Computed values

| Crystal | Method | Remark | Energy change on moving the defect from bulk RhAl to the boundary (negative if energetically favourable) [eV] |
|---|---|---|---|
| rhodium vacancy diffusion along the Σ3(112)[1-10] STGB in CsCl-structured RhAl | RPBE | not checked against measurements | -0.02 |